Computed values

1. GeSi5N8 (space group Pm), -2.25% biaxial strain in (100), no Poisson relaxation: HSE06@PBE theoretical smallest direct gap 6.240 eV
2. FePTe3 (space group C2/m): r²SCAN+rVV10 (remark: doubtful: it relaxed to a cell whose proportions differ from the given one's by over 8%) theoretical smallest direct gap 0.393 eV
3. MgCdZn2O4 (space group Pm), applied [100]–[010] shear of +3%: WC theoretical smallest direct gap 0.738 eV
4. HfZr4O10 (space group I4/m), biaxially strained by +1.5% in the (001) plane: LDA theoretical smallest direct gap 3.332 eV